{"formula": "SnVO2", "sg": "R-3m", "xc": "r²SCAN+DMFT at 600 K, paramagnetic, with an assumed rate for phonons", "remark": "with mostly assumed scattering, and sensitive to the k-mesh", "S (DMFT, 600 K) [uV/K]": -1}